Calculated properties

| Formula | Space group | Functional | Result |
|---|---|---|---|
| SrSb₂ | P2₁/m, No. 11 | r²SCAN | negative of the ratio of the real to the imaginary part of the permittivity at 633 nm 0.00; reflectance at 633 nm 46 %; luminous transmittance in daylight (10 nm film) 24 % |
| Tl₃Sr | I4/mmm, No. 139 | r2SCAN, for the best-conducting or the mean polarisation | energy of the lowest-lying plasmon mode for the most conducting or the mean polarization 9.95 eV |